1. tBuNH2 adsorbed on Si(100)-(2×1), with one H on each dimer atom, molecularly adsorbed at 0.85 per nm²: r²SCAN+rVV10 closest-contact distance between adsorbate H and surface H atoms not bonded to each other 2.30 Å
2. SiH(NMe2)3 adsorbed on TiN(111), with a full layer of NH in the places of the next N, molecularly adsorbed at 1.08 per nm²: r²SCAN+rVV10 (remark: an idealized termination) closest-contact distance between adsorbate H and surface H atoms not bonded to each other 2.06 Å, largest Δd(Si-N) on adsorption 0.014 Å
3. Hf(NMe2)4 adsorbed on diamond(100)-(2×1), with one H on each dimer atom, molecularly adsorbed at 0.99 per nm²: r²SCAN+rVV10 closest-contact distance between adsorbate H and surface H atoms not bonded to each other 2.15 Å, largest Δd(Hf-N) on adsorption 0.011 Å